First-principles data

| Formula | Case | Theory | Remark | Result |
|---|---|---|---|---|
| atomic N adsorbed on Si(100)-(2×1), with one H on each dimer atom | coverage 0.85 per nm² | HSE06-D3//r²SCAN+rVV10 | not checked against measurements; the gap nearly closes, so it's sensitive to the cell and method; a bond of the surface opens | adsorption energy (negative if bound) -4.42 eV; adsorption energy relative to ½ N2 0.49 eV |
| Ta(NMe2)5 adsorbed on bare rutile SnO2(110) | associative (non-dissociative) adsorption at 0.78 nm⁻² | r²SCAN+rVV10 | not checked against measurements; partly dissociated, with a bond stretched by over 18%; the gap nearly closes, so it's sensitive to the cell and method; depends on the slab's thickness | adsorption energy (negative if bound) -2.44 eV |
| 1-dimethylamino-2-propanol adsorbed on α-cristobalite SiO2(101) with 4.9 single silanols per nm² | coverage 0.61 per nm², intact | rev-vdW-DF2//r²SCAN+rVV10 | the same calculation in r2SCAN+rVV10 missed its lab check | adsorption energy (negative if bound) -1.15 eV |
| BH2N(C(CH3)(NCH3))(CH3) adsorbate on the Ru(10-11) slab | - | r²SCAN+rVV10//rev-vdW-DF2 | the same calculation in rev-vdW-DF2 missed its lab check | adsorption energy E_ads (negative = bound) -4.32 eV; E_form using BH3, NH3, CH4 and H2 gases as references -0.54 eV |
| SiMe3Cl adsorbed on Si0.5Ge0.5(100)-(2×1), with one Cl on each dimer atom | associative (non-dissociative) adsorption at 0.82 nm⁻² | RPBE-D3//r²SCAN+rVV10 | not checked against measurements; one random arrangement of the alloy | adsorption energy (negative if bound) -0.30 eV |
| SiF4 adsorbed on amorphous Al2O3 with 7.2 OH per nm² | coverage 0.90 per nm², intact | HSE06-D3//r²SCAN+rVV10 | not checked against measurements; one small patch, and a learned potential made the glass; the surface is metastable, as it has a lower form; a bond of the surface opens | adsorption energy (negative if bound) -1.13 eV |
| MoO2Cl2 on non-crystalline HfO2 with 6.7 F per nm² | associative (non-dissociative) adsorption at 0.84 nm⁻² | RPA+rSE@PBEsol//r²SCAN+rVV10 | not checked against measurements; one small patch, and a learned potential made the glass; the surface is metastable, as it has a lower form; at best metastable, as a reacted form is lower in r2SCAN+rVV10 | adsorption energy (negative if bound) -1.59 eV |
| AlMe2Cl adsorbed on amorphous Si3N4 with 4.3 NH2 and 4.3 NH per nm² | associative (non-dissociative) adsorption at 0.86 nm⁻² | RPA@PBEsol//r²SCAN+rVV10 | not checked against measurements; one small patch, and a learned potential made the glass; counts from the monomer, though the vapour can be largely dimers; the surface is metastable, as it has a lower form | adsorption energy (negative if bound) -1.78 eV |
| NH3 on O-precovered Mo(110) (half monolayer, threefold hollows, 2×1 periodicity) | associative (non-dissociative) adsorption at 0.89 nm⁻² | RPA@PBEsol//r²SCAN+rVV10 | not checked against measurements | adsorption energy (negative if bound) -1.07 eV |
| atomic Cl adsorbate on a bare monoclinic ZrO2(001) slab | 0.93/nm² coverage | ωB97M-V//r²SCAN+rVV10 | not checked against measurements; the surface is metastable, as it has a lower form; a bond of the surface opens | adsorption energy (negative if bound) -2.07 eV; adsorption energy relative to ½ Cl2 -0.82 eV |